Computed values

HSE06 run on BaYCrNiO5 (P4mm) (remark: doubtful: it includes the strain energy of another functional's geometry) finished: formation energy = -2.55 eV/atom
PBEsol run on scandium titanium bismuth oxide (Sc2TiBiO6) (R3) finished: formation energy = -2.83 eV/atom
r2SCAN run on strontium palladium boride (SrPd2B2) (Fddd) finished: formation energy = -0.27 eV/atom
PET-MAD-S 1.6+D3(BJ) (machine-learned potential) run on ScAg2BiS4 (P2/m) finished: formation energy = -0.93 eV/atom
PET-OMat-S (machine-learned potential) run on nickel indium gallium nitride (Ni6InGaN) (P42/mmc) finished: formation energy = -0.18 eV/atom
r2SCAN run on GaAlNAs (P3m1) finished: formation energy = -0.37 eV/atom
r2SCAN run on sodium mercury bromide (Na2HgBr4) (Cmmm) finished: formation energy = -1.37 eV/atom
PBEsol run on intermetallic Ti2Rh4NiPd (Cmmm) finished: formation energy = -0.60 eV/atom